formula, symmetry, case, method, remark, result
fcc Cu(111) / 7 atomic planes of N-terminated WC-type TaN(0001) / fcc Cu(111) junction, -, "written from the bottom layer up, lattice-matched with 4:3:4 surface cells, strains up to 0.4%, close-packed rows misoriented by 30° at the lower interface and 30° at the upper, upper lead a twin of the lower", RPBE, the same calculation in r2SCAN missed its lab check; an idealized interface, work of adhesion (between the TaN and the upper Cu) 1.20 J/m²
Y substituting for Al at the (01-12) twin boundary in corundum Al2O3, -, "charge 0, one solute atom per 0.98 nm²", HSE06 hybrid DFT, not checked against measurements, segregation energy from a substitutional site in bulk Al2O3 (negative if bound) (most stable site) -1.23 eV
a-InGaZnO (In:Ga:Zn = 4:1:1), -, "Zn atom (bonded to 4 O; 2.18 Å from the defect) at interstitial H (charge +1; as a hydroxyl; nearest metals Zn at 2.2 Å, Zn at 2.3 Å, In at 2.7 Å, In at 2.7 Å and In at 2.8 Å)", r2SCAN meta-GGA, such values missed their lab check; a learned potential made the glass; includes a lasting rearrangement of the glass, quadrupole coupling C_Q of ⁶⁷Zn 18.2 MHz; field-gradient asymmetry η 0.77
"(100)-(2×1) Si₀.₅Ge₀.₅ with a single H on each dimer atom, after trading 1.6 H per nm² for I", -, 1.23 nm² supercell, RPBE//r²SCAN+rVV10, one random arrangement of the alloy; r2SCAN+rVV10 missed its lab check on level shifts, shift of the vacuum level from the unmodified surface (against the potential deep in the slab) 0.50 eV
gaseous YCl2Br, -, name: bromodichloroyttrium, B2GP-PLYP-D3(BJ)//ωB97X-D3(BJ), not checked against measurements, vertical ionization energy 10.90 eV; adiabatic ionization energy 10.19 eV; vertical electron affinity 1.44 eV; adiabatic electron affinity 1.57 eV; anion vertical detachment energy 1.71 eV
gas-phase conversion of WOF₄ to WO(CH₃O)F₃ via protonolysis by CH₃OH with release of HF, -, -, r²SCAN-D4//ωB97X-D3(BJ), the same calculation in ωB97M-V missed its lab check on transition metals' reaction enthalpies, reaction enthalpy at 298 K 4.1 kJ/mol
gas-phase ion-pair formation e⁻ + InMe2(CH2SiMe3) → InMe(CH2SiMe3)⁺ + CH3⁻ + e⁻, -, -, ωB97M-V//ωB97X-D3(BJ), not checked against measurements, thermochemical threshold energy at 0 K 8.29 eV
amorphous InZnO_x (In/Zn = 1/2), -, "In atom (bonded to 6 O; 3.58 Å from the defect) at an O vacancy holding one H (charge +1; as H on metal; the missing O was bonded to 1 In and 2 Zn; nearest metals Zn at 1.9 Å, In at 2.0 Å, Zn at 2.0 Å, In at 3.2 Å and Zn at 3.3 Å)", HSE06 on r²SCAN geometries, "such values missed their lab check, which had only other elements; a learned potential made the glass", quadrupole coupling C_Q of ¹¹⁵In 137 MHz
HF(aq) + Zn(OH)(OIn(OH)₂(H₂O))(H₂O)₂(aq) → InF(OH)₂(H₂O)(aq) + Zn(OH)₂(H₂O)₂(aq), -, "1 molar in pure water, molecules treated as undissociated, explicit solvent omitted", r²SCAN-D4/SMD//B3LYP-D4, checked against only a few measurements; the continuum hydrates HF too weakly, Gibbs energy of reaction at 25 °C 21.6 kJ/mol
"metal-insulator-metal stack (amorphous Al₂O₃, TiN(001) electrodes, O excess of 5.2 atoms/nm²)", -, O atom (bonded to 1 Al at 1.81 Å and 2 Ti at 1.88 to 1.97 Å; 3.0 Å from the defect's centre; 1.8 Å into the amorphous Al2O3 from the electrode's outer plane) at interstitial O (2.1 Å into the amorphous Al2O3 from the electrode's outer plane) in a stack, PBEsol ΔSCF on r²SCAN geometries, "atoms' shifts narrowly missed their lab check; one small model of the interface; the stack has a lower, rebuilt form; includes a wider rearrangement of the stack; atoms move off their sites; the shift's zero is unsure by a few tenths of an eV", core-level O 1s binding-energy shift (relative to the mean line 3 to 5.5 Å from the metal in the amorphous Al2O3 without the defect) -0.50 eV; initial-state part of the O 1s shift (relative to the mean line 3 to 5.5 Å from the metal in the amorphous Al2O3 without the defect) 0.75 eV; final-state (screening) part of the O 1s shift (relative to the mean line 3 to 5.5 Å from the metal in the amorphous Al2O3 without the defect) -1.25 eV
"aqueous conversion of [In(C2H3O3)(H2O)4]²⁺ (octahedral, singlet, ligand bound by 1 alcohol OH and 1 carboxyl O, protonated at coordinated alcohol O) to [In(C2H3O3)(H2O)6]²⁺ (dodecahedral, singlet, ligand bound by 1 alcohol OH and 1 carboxyl O, protonated at coordinated alcohol O)", -, "balanced by liquid water; ligand, in any protonation state: glycolate", PBE0-D3(BJ)/SMD//B3LYP-D4 with no outer waters, not checked against measurements, standard Gibbs energy change at 25 °C 32.5 kJ/mol
SiO₂ glass with six Si atoms per OH group (represented by Si₃₆O₇₅H₆), -, "one HCl molecule, at the bottleneck of one simulation cell, within a ring of 10 Si and 10 O, centered 0.68 Å from the nearest atom of the unperturbed glass, shortest contact H···O 1.56 Å", r²SCAN on r²SCAN+rVV10 geometries, "not checked against measurements; the glass is a bond-switching model; the top is approximate, as no saddle converged", "barrier to permeation (highest point of the easiest path through the glass, relative to the free gas) 1.94 eV; barrier to diffusion (highest point of the easiest path through the glass, relative to the lowest site) 2.13 eV"
"bare, unpassivated (110) RuAl", -, "C atom (in C2CoNO3; bonded to O and Co) of reacted Co(CO)3(NO) (split into C2CoNO3 (on Al and Ru) and CO (on Ru)), adsorbate coverage of 1.00 per nm²", r²SCAN ΔSCF on r²SCAN+rVV10 geometries, "its lab check passed, but had no case like this; other products may be lower", "core-level C 1s binding energy (from the Fermi level, calibrated to one measured line) 285.77 eV"
amorphous InGaO_x (In/Ga = 1/5), -, "O atom (bonded to 1 In and 2 Ga; 2.50 Å from the defect) at an O vacancy holding one H (charge -1; as H on metal; the missing O was bonded to 1 In and 3 Ga; nearest metals Ga at 1.5 Å, Ga at 2.1 Å, Ga at 2.1 Å, In at 2.3 Å and In at 3.5 Å)", r2SCAN meta-GGA, "not checked against measurements; a learned potential made the glass; metals trap two of the electrons, and in HSE06 such forms are almost never as stable as charge +1; without the cell's charged background, about 0.2 eV higher per unit of positive charge; with the core hole its sign may differ", initial-state O 1s binding-energy shift (relative to its element's mean in the defect-free film) -0.29 eV; initial-state O 1s binding-energy shift (relative to the same atom without the defect) -0.26 eV
"tBuNH2 adsorbed on Ru(0001), with a quarter layer of O in hcp hollows (2×2)", -, "undissociated, 0.99 molecules/nm²", r²SCAN+rVV10, not checked against measurements, adsorption energy (negative if bound) -1.77 eV
"a-SiOC (9 at.% C, H-free, Si₄₂C₁₀O₆₄ supercell)", -, "reaction Si-C + NH3 → Si-NH2 + H-C of one molecule with one Si-C bond, at one 1.96 Å bond picked for a low product, with the attacked Si bonded to 3 O and 1 C, and the leaving C to 4 Si at angles of 105°, 106° and 127° to the bond, before the molecule comes", r²SCAN+rVV10, the glass is a bond-switching model, Bader charge of the attacked Si 3.09 e; Bader charge of the leaving C -2.60 e
Mo(NH₂)(PF₃)* → Mo(NH)(PF₃)* + H* on the Mo/N-terminated β-Mo₂N(001) surface, -, -, rev-vdW-DF2, this method puts whole depositions too far uphill, reaction energy (each species adsorbed separately) -0.13 eV
monoclinic As4 Ba3 Cd2, C2/m, "structure optimized with r2SCAN, axes chosen so that a > c > b", r²SCAN + Boltzmann transport with a constant mean free path, "this method missed its lab check; without dispersion, so weakly bound layers or chains may lie too far apart; its Fermi surface is small, so slight doping could change this greatly; it has a gap, or nearly one, in some functional, so may be no metal; a component's sign depends on the scattering that is assumed; the bands' parts of the mean Hall coefficient nearly cancel, so unequal scattering could change even its sign; so anisotropic that a polycrystal's value can lie far from the mean", ordinary weak-field Hall coefficient at 295 K (negative if electron-like) (averaged over directions) 39.2 ×10⁻¹⁰ m³/C
an isolated pair of neutral Te and Xe atoms, -, "lowest electronic state found, head-on collision, by centre-of-mass energy", scalar-relativistic CCSD(T), not checked against measurements, distance of closest approach (at 1 eV) 2.694 Å; distance of closest approach (at 3 eV) 2.283 Å; distance of closest approach (at 10 eV) 1.962 Å; distance of closest approach (at 30 eV) 1.663 Å; distance of closest approach (at 100 eV) 1.320 Å; distance of closest approach (at 300 eV) 1.028 Å
"Br-covered NiAl(110) at a coverage of 1.1 Br atoms/nm², starting from the clean surface", -, "reaction HBr(g) → Br(surface) + 1/2 H2(g), 0.92 nm² supercell", rev-vdW-DF2//r²SCAN+rVV10, r2SCAN+rVV10 missed its lab check, mean reaction energy (from zero up to this coverage) -1.24 eV
amorphous InZnO_x (In/Zn = 1/1), -, "O atom (bonded to 1 In and 3 Zn at 1.93 to 2.18 Å) (the lower in coupling of 2 such), defect-free quenched configuration #2", r²SCAN with semicore states, such values missed their lab check; a learned potential made the glass, quadrupole coupling C_Q of ¹⁷O -2.00 MHz
Ni2Si, Pnma, interstitial O, PBEsol + defect scattering theory, not checked against measurements, residual resistivity in the dilute limit (averaged over directions) 23.3 μΩ cm per at.%
an SnS-type monolayer of SnSe, -, "at +4% biaxial strain, relaxed from a polar start", HSE06 on r²SCAN+rVV10 geometries, not checked against measurements, in-plane 2D polarization 331 pC/m; effective charge of a metal atom over its polar displacement 4.1 e
reaction OH* → H* + O* on Si-terminated tetragonal MoSi2(112) precovered with 14.5 O per nm², -, supercell area of 1.24 nm², harmonic transition-state theory on rev-vdW-DF2, "this method missed its lab check on clean surfaces' barriers; the surface itself rearranges; the layer has a lower arrangement that the search missed; counts from the reactant's rearranged layer; the top may be too high, as its layer is in a higher form than the reactant's; may include a further rebuilding of the surface", "log10 of the backward rate constant in s⁻¹ (300 °C, per site at unit coverages) 0.5"